RaFeIO$_{6}$ (space group P312) / r²SCAN shifted to the HSE06 gap / refractive index at long wavelengths: 1.84 / electronic permittivity: 3.40 / refractive index at 589 nm: 1.88 / birefringence at long wavelengths: 0.070 / birefringence at 589 nm: 0.085 / Abbe number: 30
BaCuCrF$_{7}$ (space group Cc) / HSE06 / calculated band gap: 4.31 eV